First-principles data

According to PBE, Ga2NSb [P3m1] (on the lattice of Ga2NAs) has a mean nearest-neighbour (NN) spacing of 2.100 Å and a mean distance between the antimony site and the 4 closest atoms of 2.514 Å. At the GW (G0W0 from PBE) level, AlInO₃ (aluminum indium oxide) [R3̄] shows a computed band-gap energy of 4.38 eV. At the GFN1-xTB (tight binding) level, ordered GaP₀.₂₅As₀.₅Sb₀.₂₅ [Amm2] (+2% [010] uniaxial strain) shows a strain energy of 2.359 meV atom⁻¹ and a σ (uniaxial, tension positive) of 1.498 GPa. According to PBE, a nanosheet of VSnS₄ (vanadium tin sulfide) (uniaxially strained in-plane by +2%, normal to a shortest lattice vector) has a net magnetization of 0.12 μB/atom.